- CsMnBi (P4/nmm): r²SCAN+rVV10 convex hull distance ΔE_hull 0.0 meV atom⁻¹, cohesive energy (E_coh) 2.66 eV atom⁻¹, crystal density 6.25 g/cm3, energy of formation including the spin-orbit interaction -0.374 eV atom⁻¹